1. TiMo5 (P-3m1): LDA (remark: doubtful) density of electronic states g(E) within roughly 0.2 eV on either side of the Fermi level 0.517 states/eV per atom
2. Rh4As4SeS3 (Cm): PBEsol aggregate shear-wave velocity VS 3.367 km/s, θD^el 435.7 K
3. Pt₃B₂ (R-3c, #167): PBEsol compression modulus 270 GPa
4. GeC₂N₂S₂ (P-1, #2), on the lattice of SnC2N2S2: HSE06 calculated minimum direct band gap 2.981 eV
5. InGa₃P₃As (Amm2, #38), -0.5% uniaxial strain along [001]: PBEsol calculated band gap 0.87 eV
6. LiYTe₂ (P-3m1, #164): MACE-MPA-0 (machine-learned potential) mean atomic volume 28.9 Å^3/atom
7. Ca₂YN₂ (C2/m, #12): HSE12s calculated band gap 0.00 eV
8. La₄BiSbO₄ (Cmmm, #65): MS-PBEl mean atomic volume 23.4 Å^3/atom
9. Cs2PdTe2 (Immm): SG4 (remark: doubtful) static dielectric constant 10.9
10. NdScSi (I4/mmm, #139): PBEsol+U density of electronic states g(E) within roughly 0.2 eV on either side of the Fermi level 0.809 states/eV per atom, spin polarisation of the electronic states near the Fermi level 28.72 %, largest atomic spin magnetic moment 3.223 μ_B
11. Mg₅PdAl (P4/mmm, #123): r²SCAN+SOC density of electronic states g(E) within roughly 0.2 eV on either side of the Fermi level 0.316 states/eV per atom
12. CsSnF2Br (Cm), +1.5% uniaxial strain along [010]: PBEsol maximum first-shell bond length around tin 2.059 Å, mean transverse normal strain -0.230 %